formula; symmetry; system; theory; remark; result
molybdenum phosphide; P-6m2, no. 187; WC-type crystal, [10-10] tensile test, cell otherwise free to relax; r2SCAN meta-GGA; -; initial modulus of elasticity 302 GPa
gas-phase ion-pair formation e⁻ + La(iPrCp)3 → La(iPrCp)2⁺ (rearranged) + iPrCp⁻ + e⁻; -; -; PBE0-D3(BJ)//ωB97X-D3(BJ); not checked against measurements; thermochemical threshold at 0 K 6.62 eV
zinc blende gallium(III) arsenide; -; Si at the As position, defect charge -1, concentration 1e20 cm⁻³, carrier-phonon scattering not included; r2SCAN + T-matrix and Boltzmann transport; "this method missed its lab check on dopants that give free carriers; the defect's scattering is probably a little low"; "average rate of phonon scattering by defects at 0.5 THz from bond-stiffness changes alone 0.00086 ns⁻¹; average rate of phonon scattering by defects at 1 THz from bond-stiffness changes alone 0.020 ns⁻¹; average rate of phonon scattering by defects at 1.5 THz from bond-stiffness changes alone 0.27 ns⁻¹; average rate of phonon scattering by defects at 2 THz from bond-stiffness changes alone 4.0 ns⁻¹; average rate of phonon scattering by defects at 3 THz from bond-stiffness changes alone 3.9 ns⁻¹; average rate of phonon scattering by defects at 4 THz from bond-stiffness changes alone 0.33 ns⁻¹"
gas-phase dissociation ZnCl(dmp)⁺ → Zn(dmp)⁺ + Cl; -; dmp: 3-dimethylaminopropyl; ωB97M-V//ωB97X-D3(BJ); not checked against measurements; dissociation energy at 0 K 2.62 eV
amorphous SiO2 (low density); -; reaction Si-O + HF → Si-F + H-O of one molecule with one Si-O bond, at one typical 1.61 Å bond of the attacked SiO4 unit, leaving O shared by 2 Si with a bond angle of 146°, product-state values; r2SCAN+rVV10; "the glass is a bond-switching model; the attacked bond doesn't fully break"; "Bader charge on the attacked Si atom 3.28 e; net atomic charge of the leaving O from Bader analysis -1.48 e; Bader charge q of the F from the incoming molecule -0.85 e; Bader charge q(H) of the transferred atom 0.68 e"
5-layer stack of WSe2 in AbA BcB CbC BaB AcA stacking; -; stacking written from the bottom layer up, anion sites capitalized; HSE06 on r2SCAN+rVV10 geometries; not checked against measurements; "energy of the valence band top at the Gamma point measured from the vacuum level above -5.311 eV; projected weight of the highest-energy valence band state on layer 1 from the bottom 2 %; projected weight of the highest-energy valence band state on layer 2 from the bottom 14 %; projected weight of the highest-energy valence band state on layer 3 from the bottom 32 %; projected weight of the highest-energy valence band state on layer 4 from the bottom 39 %; projected weight of the highest-energy valence band state on layer 5 from the bottom 13 %"
the gas-phase dissociative ionization e⁻ + As2H4 → AsH2AsH + H⁺ + 2 e⁻; -; parent molecule: diarsane; CCSD(T)//ωB97X-D3(BJ); -; thermochemical threshold at 0 K 16.65 eV
CH3F adsorbed on Rh(111); -; -; r2SCAN+rVV10//rev-vdW-DF2; "the same calculation in rev-vdW-DF2 missed its lab check; the slab's lower magnetic state isn't used"; "surface binding energy of the adsorbate, Eb (negative if bound) -0.36 eV; formation energy referenced to gas-phase CH4, HF and H2 0.84 eV"
C; Fd-3m; interstitial N, charge -1, atom: C with 1 N at 1.27 Å and 2 C at 1.40 Å, 1.3 Å from the defect; HSE06 ΔSCF on r2SCAN geometries; such values missed their lab check; C 1s core-level shift (CLS) referenced to the ideal bulk crystal -5.63 eV
isolated system of two neutral boron atoms; -; pair energy minus the sum of the isolated-atom energies, lowest state found; scalar-relativistic ωB97M-V; not checked against measurements; "V(r = 1.2 Å) 0.010 eV; V(r = 1.3 Å) -1.695 eV"
amorphous 1:1:4 indium-gallium-zinc oxide; -; "H atom (neighbours Zn at 1.67 Å (which has 3 O), Zn at 1.70 Å (4 O); nearest O at 2.57 and 2.63 Å) at interstitial H (charge 0; as H on metal; nearest metals Zn at 1.7 Å, Zn at 1.7 Å, Zn at 3.3 Å, Ga at 3.4 Å and In at 3.5 Å)"; HSE06 on r2SCAN geometries; "a learned potential made the glass; the structure isn't a minimum in HSE06; this form is never the stable one in HSE06"; s-orbital spin population in the atom's PAW sphere 0.157 electrons
SiH3SiH2(ads) on (CH3)3CN-precovered Mo(110) with a (CH3)3CN areal density of 1.7 × 10^14 cm⁻²; -; slab cell with a surface area of 1.75 nm²; optB88-vdW//rev-vdW-DF2; the same calculation in rev-vdW-DF2 missed its lab check on clean surfaces; formation energy relative to SiH4(g) and H2(g) -2.26 eV